First-principles data

At the DFT (r2SCAN) level, a Ga atom (bonded to 5 O; 3.60 Å from the defect) at interstitial H (charge +1; as a hydroxyl; nearest metals Ga at 2.3 Å, Ga at 2.6 Å, Ga at 2.7 Å, Ga at 2.7 Å and Ga at 2.9 Å) in amorphous Ga2O3 (a-Ga2O3) (remark: not checked against measurements; a learned potential made the glass; without the cell's charged background, about 0.2 eV higher per unit of positive charge; with the core hole its sign may differ) shows an initial-state Ga 1s binding-energy shift (relative to its element's mean in the defect-free film) of -0.33 eV and an initial-state Ga 1s binding-energy shift (relative to the same atom without the defect) of 0.13 eV.